{"formula": "kotoite-type Co₃B₂O₆", "xc": "the RPA on a reaction (on r2SCAN's orbitals, with some energies from r2SCAN+U)", "remark": "from its rivals", "average potential for lithium uptake down to 1.5 V in the random phase approximation [V]": 2.38}
{"formula": "Pb₅O₄", "sg": "P4/nmm", "xc": "r2SCAN+rVV10", "volume [Å^3/atom]": 21.1}
{"formula": "Cr2SnTe5", "sg": "P3m1", "xc": "r2SCAN+rVV10", "remark": "the magnetic order is undecided", "net magnetic moment μ [μ_B/atom]": 0.76}
{"formula": "Fe5Ni5Si6", "sg": "Amm2", "case": "j: 0.6, double counting: fixed, bands: r2scan, kelvin: 600", "xc": "r2SCAN+DMFT at 600 K with J = 0.6 eV and a fixed double counting", "magnetic-ion character at the poorer band edge in DMFT, set to 0 if gapless or if a wide band determines the gap [%]": 0.00}
{"formula": "YCo4Ga8", "sg": "I4/mmm", "xc": "r²SCAN", "remark": "the magnetic order is undecided", "maximum atomic magnetic moment μ_max [Bohr magnetons]": 1.09, "magnetic polarization J [T]": 0.00, "spin polarization ratio at the Fermi energy (absolute value) [%]": 0.00, "energetic preference for ferromagnetism over the lowest-lying alternative ordering [meV per magnetic atom]": -4}
{"formula": "Ga₅InN₄", "sg": "Cm", "xc": "r²SCAN", "volume [Å^3/atom]": 13.6}
{"formula": "Bi₄Sn₂Cu₂Sr", "sg": "P2₁/m", "xc": "r²SCAN", "volume [Å^3/atom]": 28.5}
{"formula": "KFr₂Sb", "sg": "F4̄3m", "xc": "r2SCAN+rVV10, under hydrostatic pressure", "hydrostatic bulk modulus [GPa]": 14}
{"formula": "Fe₂SiO₅", "sg": "I4₁/amd", "xc": "r2SCAN+U", "heat of formation [eV atom⁻¹]": -2.18}
{"formula": "NiYCaF₇", "sg": "Pmn2₁", "xc": "r2SCAN+U", "maximum atomic magnetic moment μ_max [Bohr magnetons]": 1.76, "magnetic polarization J [T]": 0.00, "energetic preference for ferromagnetism over the lowest-lying alternative ordering [meV per magnetic atom]": -6}
{"formula": "Sb₂O₅", "sg": "C2/c", "case": "(100) surface", "xc": "r²SCAN", "IP [eV]": 7.49}
{"formula": "NbTi₂O₅", "sg": "C2", "xc": "r2SCAN+U", "volume [Å^3/atom]": 11.4}
{"formula": "Be₃SiB₂", "sg": "Pnma", "case": "(401) surface", "xc": "r²SCAN", "surface energy per unit area [J/m²]": 1.46}
{"formula": "ThHf2Fe9", "sg": "R3m", "xc": "r²SCAN", "shear modulus G [GPa]": 63, "Young's modulus of elasticity [GPa]": 162}
{"formula": "Zn₂As₂O₇", "sg": "C2/m", "xc": "r²SCAN", "heat of formation [eV atom⁻¹]": -1.47}
{"formula": "SnZrS₃", "sg": "Pnma", "xc": "r²SCAN", "volumetric mass density [g/cm3]": 4.07, "cohesive energy [eV atom⁻¹]": 4.85, "experiment": "density 4.302 g/cm³ (orthorhombic, calculated from X-ray cell)"}
{"formula": "Ni₈CrV₃", "sg": "Fmmm", "xc": "PBEsol", "theoretical Eg [eV]": 0.00}
{"formula": "VCu₂O₅", "sg": "C2/c", "xc": "r²SCAN", "remark": "the magnetic order is undecided", "maximum atomic magnetic moment μ_max [Bohr magnetons]": 0.87, "magnetic polarization J [T]": 0.25, "spin polarization ratio at the Fermi energy (absolute value) [%]": 95, "energetic preference for ferromagnetism over the lowest-lying alternative ordering [meV per magnetic atom]": 1}
{"formula": "Cu₅C₂S", "sg": "P1", "case": "non-spin-polarized", "xc": "r²SCAN", "volumetric mass density [g/cm3]": 6.00, "cohesive energy [eV atom⁻¹]": 4.70, "density of states at the Fermi energy [per eV per atom]": 0.15}
{"formula": "Lu3MgZrN5", "sg": "Cm", "xc": "r²SCAN", "net magnetic moment μ [μ_B/atom]": 0.00}
{"formula": "Li₂Se₂O₇", "sg": "P1̄", "case": "(012) surface", "xc": "r²SCAN", "surface energy per unit area [J/m²]": 0.26}
{"formula": "AlScMgO₄", "sg": "R3m", "xc": "r²SCAN", "net magnetic moment μ [μ_B/atom]": 0.00}
{"formula": "TiMg₃O₅", "sg": "P6₃/mmc", "xc": "r²SCAN", "heat of formation [eV atom⁻¹]": -2.91}
{"formula": "Co₄Ge", "sg": "R3̄m", "xc": "r²SCAN", "net magnetic moment μ [μ_B/atom]": 1.37}
{"formula": "CdHgO₂", "sg": "Pmma", "xc": "r2SCAN+rVV10", "volumetric mass density [g/cm3]": 10.45, "formation energy ΔEcp relative to the most competing phases [meV atom⁻¹]": 86, "cohesive energy [eV atom⁻¹]": 2.75, "density of states at the Fermi energy [per eV per atom]": 0.08}
{"formula": "ZrTiF6", "sg": "Fm-3m", "xc": "r2SCANh", "net magnetic moment μ [μ_B/atom]": 0.00}
{"formula": "orthorhombic TiCaO₃", "sg": "Pnma", "xc": "r²SCAN", "ion-clamped dielectric constant (r²SCAN)": 5.64, "experiment": "electronic permittivity 6 (square of refractive index)"}
{"formula": "CoSi₂Bi", "sg": "P3̄m1", "xc": "r2SCAN+rVV10", "heat of formation [eV atom⁻¹]": -0.23}
{"formula": "WRe2Os2C2", "sg": "P63/mmc", "xc": "r²SCAN", "shear modulus G [GPa]": 278, "Young's modulus of elasticity [GPa]": 681}
{"formula": "GaMn₄Y₂Ge₃", "sg": "Amm2", "xc": "r²SCAN", "maximum atomic magnetic moment μ_max [Bohr magnetons]": 3.54, "magnetic polarization J [T]": 0.00, "spin polarization ratio at the Fermi energy (absolute value) [%]": 0.00, "energetic preference for ferromagnetism over the lowest-lying alternative ordering [meV per magnetic atom]": -68}
{"formula": "Th₄NiN₄", "sg": "P4/nmm", "case": "(001) surface, non-spin-polarized", "xc": "r²SCAN", "surface energy per unit area [J/m²]": 1.08}
{"formula": "cubic ZrPbO₃", "xc": "HSE06", "theoretical Eg [eV]": 3.48}